Simulation summary

orthorhombic Ta5Ru3 (Cmmm, no. 65) by PET-OMat-S (machine-learned potential) (remark: without LO-TO splitting) -> highest zone-center phonon 210 cm⁻¹
Sc3HfTa2P6 (C2/m) by PET-OMAD-S (machine-learned potential) (remark: without LO-TO splitting) -> highest zone-center phonon 394 cm⁻¹
tetragonal CaIr2SiPb (I4mm, no. 107), using the CaIr2SiGe cell parameters by r2SCAN meta-GGA (remark: without LO-TO splitting) -> highest zone-center phonon 478 cm⁻¹
tetragonal K2HgSnSe4 (I-42m, no. 121), -3% biaxial strain parallel to (001) by HSE06 hybrid DFT (remark: without LO-TO splitting) -> highest zone-center phonon 246 cm⁻¹